DFT results

Formula & Symmetry & System & Method & Remark & Result \\
\hline
LaRuGe (100) surface & P4/nmm, tetragonal & 4.3 Å film & r²SCAN & - & mean distance to the closest neighbouring atom 2.507 Å; distance between the top and bottom atomic planes of the slab 2.272 Å; smallest interatomic separation 2.475 Å \\
MgY2Te4 (110) surface & C2/m, monoclinic & 12.2 Å film & HSE06 & - & mean distance to the closest neighbouring atom 2.895 Å; distance between the top and bottom atomic planes of the slab 11.48 Å; smallest interatomic separation 2.760 Å \\
ZrPtIn (110) surface & F-43m, cubic & 4.5 Å film & r²SCAN & - & mean distance to the closest neighbouring atom 2.660 Å; distance between the top and bottom atomic planes of the slab 2.885 Å; smallest interatomic separation 2.544 Å \\
HfTiNbN3 (11-20) surface & P3m1, trigonal & 4.6 Å film & r²SCAN & - & mean distance to the closest neighbouring atom 2.083 Å; distance between the top and bottom atomic planes of the slab 3.174 Å; smallest interatomic separation 2.006 Å \\
CsCl-type TmCd & Pm-3m & (110) surface, 5.2 Å film & GGA-PBEsol & - & mean distance to the closest neighbouring atom 3.113 Å; distance between the top and bottom atomic planes of the slab 2.606 Å; smallest interatomic separation 3.113 Å \\
Sc3Ir2Cu (110) surface & P4/mmm, tetragonal & 4.4 Å film & r²SCAN & - & mean distance to the closest neighbouring atom 2.623 Å; distance between the top and bottom atomic planes of the slab 2.387 Å; smallest interatomic separation 2.577 Å \\
Ag2CdSiSe2Te2 & Fmm2 & (110) surface, 12.1 Å film & HSE06 & doubtful: the cells may differ in a second way, such as a distortion that only some of them made, so their differences needn't come from the stated change & mean distance to the closest neighbouring atom 2.463 Å; distance between the top and bottom atomic planes of the slab 13.09 Å; smallest interatomic separation 2.224 Å \\
TaRh2Ni (100) surface & I4/mmm, tetragonal & 3.9 Å film & r²SCAN & - & mean distance to the closest neighbouring atom 2.523 Å; distance between the top and bottom atomic planes of the slab 2.120 Å; smallest interatomic separation 2.477 Å \\
MoReSe4 & Pmmn, orthorhombic & two-dimensional structure, 1 layer & r2SCAN+D3(BJ) & - & mean distance to the closest neighbouring atom 2.506 Å; z_max − z_min of the atomic positions 3.538 Å; lattice constant a 3.233 Å; unit-cell edge length b 5.765 Å \\
BaNi2Si (100) surface & Pmmn, orthorhombic & 10.0 Å film & r²SCAN & - & mean distance to the closest neighbouring atom 2.481 Å; distance between the top and bottom atomic planes of the slab 9.185 Å; smallest interatomic separation 2.248 Å \\
B2 ScZn (110) surface & - & 9.3 Å film & r²SCAN & - & mean distance to the closest neighbouring atom 2.863 Å; distance between the top and bottom atomic planes of the slab 7.145 Å; smallest interatomic separation 2.855 Å \\
ordered HfS1.5Se0.5 & Pm, monoclinic & two-dimensional structure, 3 layers & HSE06+D3 & - & mean distance to the closest neighbouring atom 2.552 Å; z_max − z_min of the atomic positions 15.38 Å; average interlayer spacing 6.172 Å \\
Ca2SiO4 (010) surface & C2/c, monoclinic & 11.0 Å film & HSE06 & - & mean distance to the closest neighbouring atom 1.831 Å; distance between the top and bottom atomic planes of the slab 9.876 Å; smallest interatomic separation 1.620 Å \\
SrLa7 (100) surface & Immm, orthorhombic & 5.5 Å film & r²SCAN & - & mean distance to the closest neighbouring atom 3.585 Å; distance between the top and bottom atomic planes of the slab 4.227 Å; smallest interatomic separation 3.439 Å \\
Zr3Cr2N5 & C2/m & (100) surface, 4.4 Å film & GGA-PBEsol & - & mean distance to the closest neighbouring atom 1.940 Å; distance between the top and bottom atomic planes of the slab 3.509 Å; smallest interatomic separation 1.779 Å \\
NbCoTe2 & Cmce, orthorhombic & two-dimensional structure, 1 layer & r2SCAN+D3(BJ) & - & mean distance to the closest neighbouring atom 2.535 Å; z_max − z_min of the atomic positions 4.689 Å; lattice constant a 6.313 Å; unit-cell edge length b 7.644 Å \\
BaMg2Ge2 (100) surface & I4/mmm, tetragonal & 6.9 Å film & r²SCAN & - & mean distance to the closest neighbouring atom 2.805 Å; distance between the top and bottom atomic planes of the slab 4.803 Å; smallest interatomic separation 2.497 Å \\
Sc3MnC3 & Cmcm & (001) surface, 9.3 Å film & r²SCAN & - & mean distance to the closest neighbouring atom 1.986 Å; distance between the top and bottom atomic planes of the slab 7.164 Å; smallest interatomic separation 1.766 Å \\
Ca2NCl & P63/mmc & (11-20) surface, 3.6 Å film & HSE06 & - & mean distance to the closest neighbouring atom 2.360 Å; distance between the top and bottom atomic planes of the slab 2.215 Å; smallest interatomic separation 2.192 Å \\
NbSe4 (100) surface & P4/mcc, tetragonal & 5.9 Å film & GGA-PBEsol & - & mean distance to the closest neighbouring atom 2.422 Å; distance between the top and bottom atomic planes of the slab 4.107 Å; smallest interatomic separation 2.368 Å \\
BaPdAg2Ga4 (10-10) surface & R-3m, rhombohedral & 6.3 Å film & r²SCAN & - & mean distance to the closest neighbouring atom 2.690 Å; distance between the top and bottom atomic planes of the slab 6.331 Å; smallest interatomic separation 2.452 Å \\
Pd8Au2Te (100) surface & C2/m, monoclinic & 20.6 Å film & r²SCAN & - & mean distance to the closest neighbouring atom 2.731 Å; distance between the top and bottom atomic planes of the slab 19.86 Å; smallest interatomic separation 2.643 Å \\
In2AlGaS3Se & - & sheet & r²SCAN & - & mean distance to the closest neighbouring atom 2.366 Å; z_max − z_min of the atomic positions 5.040 Å; lattice constant a 7.525 Å; unit-cell edge length b 7.539 Å; avg. distance from Ga to its 4 NNs 2.442 Å; avg. distance from Al to its 4 NNs 2.418 Å \\
AgIn4 (001) surface & I4/m, tetragonal & 7.3 Å film & r²SCAN & - & mean distance to the closest neighbouring atom 2.970 Å; distance between the top and bottom atomic planes of the slab 5.108 Å; smallest interatomic separation 2.854 Å \\
CoAgCu5 (11-20) surface & R3m, rhombohedral & 3.9 Å film & r²SCAN & - & mean distance to the closest neighbouring atom 2.430 Å; distance between the top and bottom atomic planes of the slab 3.058 Å; smallest interatomic separation 2.108 Å \\
MgCd2S2Te (11-20) surface & P3m1, trigonal & 6.4 Å film & HSE06 & - & mean distance to the closest neighbouring atom 2.512 Å; distance between the top and bottom atomic planes of the slab 5.136 Å; smallest interatomic separation 2.385 Å \\
V5Mo4Rh (110) surface & P4/mmm, tetragonal & 6.4 Å film & r²SCAN & - & mean distance to the closest neighbouring atom 2.558 Å; distance between the top and bottom atomic planes of the slab 4.355 Å; smallest interatomic separation 2.475 Å \\
ordered Mg0.2Zn0.8Rh (110) surface & P4/mmm, tetragonal & 4.2 Å film & r²SCAN & - & mean distance to the closest neighbouring atom 2.574 Å; distance between the top and bottom atomic planes of the slab 2.563 Å; smallest interatomic separation 2.545 Å \\
Ir5Al6 (001) surface & Immm, orthorhombic & 12.7 Å film & r²SCAN & - & mean distance to the closest neighbouring atom 2.527 Å; distance between the top and bottom atomic planes of the slab 10.79 Å; smallest interatomic separation 2.473 Å \\
SrTlO2Br & P21/m & (010) surface, 6.5 Å film & HSE06 & - & mean distance to the closest neighbouring atom 2.279 Å; distance between the top and bottom atomic planes of the slab 4.709 Å; smallest interatomic separation 1.976 Å \\
BaRuIrAs2 & I-4m2 & (100) surface, 4.1 Å film & r²SCAN & - & mean distance to the closest neighbouring atom 2.552 Å; distance between the top and bottom atomic planes of the slab 4.153 Å; smallest interatomic separation 2.351 Å \\
ScMn2Al5 (100) surface & I4/mmm, tetragonal & 3.9 Å film & r²SCAN & - & mean distance to the closest neighbouring atom 2.729 Å; distance between the top and bottom atomic planes of the slab 3.047 Å; smallest interatomic separation 2.680 Å \\